{"formula": "orthorhombic CrAg2O4", "xc": "HSE06 with spin-orbit coupling where it matters, at 300 K", "conduction-band DOS effective mass from HSE06 [m₀]": 6.92}
{"formula": "theta-TaN", "sg": "P-6m2", "case": "dilute P solute", "xc": "r²SCAN", "enthalpy of solution of P [eV]": 1.00, "phosphorus solution energy E_sol at saturation [eV]": 2.62, "volume change per P solute atom [Å^3]": 10.3}
{"formula": "tetragonal Ba24Si7O40P", "sg": "I-4m2, no. 119", "xc": "r2SCAN0", "ρ [g/cm³]": 5.83, "ΔE vs. competing phases [meV per atom]": 29}
{"formula": "trigonal Nb3TeI3Cl4", "sg": "P3m1, no. 156", "xc": "rev-vdW-DF2", "volume [Å3/atom]": 27.7}
{"formula": "cubic Ga2Ta3N(221) slab", "sg": "P4_132, no. 213", "xc": "GGA-PBEsol", "surface formation energy [J/m^2]": 2.10}
{"formula": "rhombohedral NbTiC2", "sg": "R-3m, no. 166", "xc": "r²SCAN", "shear modulus G [GPa]": 208, "E-modulus [GPa]": 502}
{"formula": "hexagonal KZnCO3F", "sg": "P-6c2, no. 188", "xc": "r2SCAN+rVV10", "ρ [g/cm³]": 3.42, "ΔE vs. competing phases [meV per atom]": -24, "cohesive energy Ec [eV atom⁻¹]": 4.86}
{"formula": "tetragonal AlFe6Ge(100) slab", "sg": "P4/mmm, no. 123", "xc": "r²SCAN", "surface formation energy [J/m^2]": 2.22}
{"formula": "tetragonal HgK2GeTe4", "sg": "I-42m, no. 121", "xc": "HSE06", "theoretical minimum direct band gap [eV]": 1.07, "theoretical band-gap energy (incl. SOC) [eV]": 0.75}
{"formula": "rhombohedral TbNaO2(0001) slab", "sg": "R-3m, no. 166", "xc": "r²SCAN", "surface formation energy [J/m^2]": 0.88}
{"formula": "tetragonal CdPdZr4(102) slab", "sg": "P4/mmm, no. 123", "xc": "r²SCAN", "E_vac − EF [eV]": 3.95}
{"formula": "monoclinic ZnAg16Ca7Se16", "sg": "Cm, no. 8", "case": "spin-restricted", "xc": "r2SCANh", "formation energy [eV atom⁻¹]": -0.94}
{"formula": "rhombohedral TaSn15Te16", "sg": "R3m, no. 160", "xc": "r2SCAN+rVV10", "maximum local magnetic moment [μB]": 1.63, "saturation magnetic polarisation Js [T]": 0.03, "Fermi-level spin polarization magnitude [%]": 67, "energy change from FM to the most stable non-FM ordering [meV per magnetic atom]": 5}
{"formula": "orthorhombic Pt5VTi2(021) slab", "sg": "Ibam, no. 72", "xc": "the study of adsorption in HSE06 (starting from r2SCAN's structures)", "ΔE_ads(CO) at the HSE06 level [eV]": -1.515}
{"formula": "tetragonal CuZr4Ge(102) slab", "sg": "P4/mcc, no. 124", "xc": "r²SCAN", "surface formation energy [J/m^2]": 1.90}
{"formula": "CoIr4", "sg": "I4/m", "xc": "r²SCAN", "ρ [g/cm³]": 20.15, "ΔE vs. competing phases [meV per atom]": 6, "cohesive energy Ec [eV atom⁻¹]": 6.64, "DOS(EF) [per eV per atom]": 0.77}
{"formula": "hexagonal Ti2SiN(10-10) slab", "sg": "P6_3/mmc, no. 194", "case": "slab: large", "xc": "BEEF-vdW, on RPBE's structures", "E_ads(H) from BEEF-vdW [eV]": -0.08, "E_ads(S) from BEEF-vdW [eV]": -1.93, "difference in adsorption energies ΔE_ads(H) − ΔE_ads(S) at the BEEF-vdW level [eV]": 1.85}
{"formula": "Heusler AlTiNi2(110) slab", "xc": "r²SCAN", "remark": "on (110), with the saddle 0.45 eV below the gas", "r²SCAN barrier height Eb for dissociative chemisorption of gaseous NH3 [eV]": 0.00}
{"formula": "tetragonal Ni2HfSi2(103) slab", "sg": "I4/mmm, no. 139", "xc": "RPBE", "RPBE ΔE_ads(*C) [eV]": 2.45}
{"formula": "hexagonal BaZnBO3F", "sg": "P-6, no. 174", "xc": "r2SCAN+U ΔSCF, scaled to measurement", "predicted lowest Ce³⁺ 4f → 5d excitation energy [eV]": 4.76}
{"formula": "orthorhombic Sc3S", "sg": "Cmcm, no. 63", "xc": "r2SCAN+rVV10", "bulk modulus B [GPa]": 77}
{"formula": "triclinic Hf6Sr24O35Te(110) slab", "sg": "P1, no. 1", "xc": "r²SCAN", "surface formation energy [J/m^2]": 0.83}
{"formula": "monoclinic La2C2Se", "sg": "C2/c, no. 15", "xc": "r²SCAN", "volume [Å3/atom]": 21.9}
{"formula": "hexagonal GaV2C", "sg": "P6_3/mmc, no. 194", "xc": "revTPSS", "magnetization M [μB/atom]": 0.00}